DFT results

KNa2VSe4 in I-42m, (100) surface, 7.5 Å film by hybrid DFT (HSE06) -> calculated band-gap energy 2.19 eV
rhombohedral Sc4Ni3PtSe14 in R-3m by hybrid DFT (HSE06) -> calculated band-gap energy 0.00 eV
tetragonal MgHfZrAg in P4mm, (110)-oriented surface, 6.7 Å thick by DFT (r2SCAN) -> calculated band-gap energy 0.00 eV
Cu2HgGeTe2S2 in Pmn21 by hybrid DFT (HSE06) -> calculated band-gap energy 0.41 eV
monoclinic SrGaTaO5 in C2/c, (010)-oriented surface, 9.2 Å thick by hybrid DFT (HSE06) -> calculated band-gap energy 2.88 eV
tetragonal FeZn in P4/mmm, (110)-oriented surface, 8.9 Å thick by hybrid DFT (HSE06) -> calculated band-gap energy 0.00 eV
Ti2Al3, (100) slab, approx. thickness: 8 Å, orientation: {110} (parent cubic basis), substitution: Ge for outermost Al by hybrid DFT (HSE06) -> calculated band-gap energy 0.00 eV
tetragonal BaSrMg2Bi4 in I4mm, (100)-oriented surface, 6.9 Å thick by DFT (r2SCAN) -> calculated band-gap energy 0.00 eV